Calculations on Mo-site P at the symmetric tilt grain boundary with (103) boundary plane and [010] tilt axis in C11b MoSi2 (segregation site: most open Mo, boundary area per solute atom = 0.99 nm²) with r²SCAN (remark: not checked against measurements) yield a segregation energy from substitutional solution in the MoSi2 bulk (negative when the solute is bound) of -1.40 eV. Calculations on Cl substituting for Si at the coincidence interface of tetragonal MoSi2(110) with N-terminated WC-type TaN(0001) (solute replacing Si, d = 1.4 Å from the interface plane, solute density 1/0.71 nm⁻², coincidence cell 4:9, twist 0.1°, ε(TaN) = 2.8%, 2.5%) with r²SCAN (remark: not checked against measurements; an idealized interface, with no sites tried inside the TaN) yield a segregation energy from substitutional solution in the MoSi2 bulk (negative when the solute is bound) of -2.76 eV. Calculations on substitutional Cu on Mo sites at the MoSi2(110)/TiN(111) interface (tetragonal MoSi2, Ti-terminated TiN) (substituting on the most compressed Mo site, one solute atom per 0.71 nm², matched at 4:9 surface cells, rotated by 0.1°, TiN strained by 0.9% and 0.6%) with r²SCAN (remark: not checked against measurements; an idealized interface, with no sites tried inside the TiN) yield a segregation energy from substitutional solution in the MoSi2 bulk (negative when the solute is bound) of -0.03 eV. Calculations on Mo on the Si site at the tetragonal MoSi2(110)/O-terminated α-quartz SiO2(0001) coincidence interface (antisite areal density 1/1.59 nm⁻², 9:7 coincidence-site supercell, twisted by 19°, with 4.4% and 4% strain on SiO2) with GGA-PBEsol (remark: not checked against measurements; an idealized interface, with no sites tried inside the SiO2; the partner has distorted) yield an energy change on moving the solute from a substitutional site in bulk MoSi2 to the most stable segregation site of -2.74 eV. With RPBE, we obtain for C substituting for Si at the coincidence interface of tetragonal MoSi2(110) with N-terminated wurtzite AlN(000-1) (one solute atom per 0.71 nm², matched at 4:9 surface cells, rotated by 0.1°, AlN strained by -2.8% and -3.1%) (remark: not checked against measurements; an idealized interface, with no sites tried inside the AlN; the solute relaxes over 1 Å off that site) an energy change on moving the solute from a substitutional site in bulk MoSi2 to the most stable segregation site of -1.39 eV. Calculations on Cu-for-Mo substitution at the commensurate tetragonal MoSi2(110)/β-Si3N4(0001) interface (solute coverage 1 atom per 0.53 nm², 3:1 coincidence cell, 29.9° rotation, Si3N4 strained 3.1% and 2.8%) with r²SCAN (remark: not checked against measurements; an idealized interface, with no sites tried inside the Si3N4) yield an energy change on moving the solute from a substitutional site in bulk MoSi2 to the most stable segregation site of -3.50 eV. Calculations on Sb substituting for Si at the coincidence interface of tetragonal MoSi2(110) with Ti(0001) (substituting on the most open Si site, one solute atom per 0.71 nm², matched at 4:9 surface cells, rotated by 0.1°, Ti strained by 2.8% and 2.5%) with r²SCAN (remark: not checked against measurements; an idealized interface, with no sites tried inside the Ti; a lower structure may exist; a lower, rearranged form isn't counted) yield a segregation energy from substitutional solution in the MoSi2 bulk (negative when the solute is bound) of -0.94 eV. With RPBE, we obtain for Al in place of Mo at the coincidence heterointerface of tetragonal MoSi2(110) and pure Ru(0001) (1 solute per 1.24 nm², 7:19 surface unit cell match, twist angle 4.2°, Ru strain 1.6% and 1.3%) (remark: not checked against measurements; an idealized interface, with no sites tried inside the Ru; a lower structure may exist; a lower, rearranged form isn't counted) an energy change on moving the solute from a substitutional site in bulk MoSi2 to the most stable segregation site of -2.16 eV.